compound & case & functional & result \\
\hline
bare TiN(100) & surface Ti atom (bonded to 5 N, and to O of the adsorbate; 0.2 Å above the adsorbate-free surface's top heavy atom) beside intact adsorbed OH, coverage 0.86 per nm² & r²SCAN+rVV10 & minimum Ti–N bond length 2.13 Å; longest Ti–N bond length 2.31 Å; substrate–adsorbate bond distance d(Ti–O) 1.86 Å \\
pristine MgO(100) & Ti atom (bonded to 4 N, and to O of the surface) of intact adsorbed Ti(NMe2)4, coverage = 0.71/nm2 & r²SCAN+rVV10 & minimum Ti–N bond length 1.96 Å; longest Ti–N bond length 2.05 Å; r(Ti_ads–O_surf) 2.19 Å; vertical distance above the highest heavy atom of the adsorbate-free surface 2.5 Å \\